Computed values

(110)-oriented orthorhombic ORuZr$_3$ surface (Cmcm), film thickness 9.4 Å
functional: PBEsol+DMFT
largest long-lived d-shell local moment in the paramagnetic state: 0.088 μ_B
largest equal-time local magnetic moment of any d shell: 1.520 μ_B
quasiparticle mass enhancement: 1.027